DFT results

Sc3Ru3Ge2Si (P-62m) by DFT-PBEsol (remark: without LO-TO splitting) → highest phonon wavenumber at q = 0 (without LO–TO splitting) 409 cm-1
Pd4Ni2Si5Ge3 (Cm) by DFT-r2SCAN (remark: doubtful: the cells may differ in a second way, such as a distortion that only some of them made, so their differences needn't come from the stated change) → mixing energy relative to Pd2NiGe4 and Pd2NiSi4 in the R-3m structure 16.92 meV/atom
V3Au2 (110) (I4/mmm), film 8.6 angstroms in thickness by DFT-PBEsol → WF 4.8 eV
Sc3RhAl3Si2 (10-10) (P-62m), film 11.4 angstroms in thickness by vdW-DF-cx → WF 3.1 eV